Calculated properties

compound & symmetry & theory & result \\
\hline
CdCrInS$_4$ & Imma & r²SCAN & ΔE to next VB (same spin) 0.00 eV \\
AgCrNi$_6$ & P4/mmm & r²SCAN & chromium 3d density of states at the Fermi energy per eV per chromium atom 1.30; nickel 3d density of states at the Fermi energy per eV per nickel atom 1.06; silver 4d density of states at the Fermi energy per eV per silver atom 0.15 \\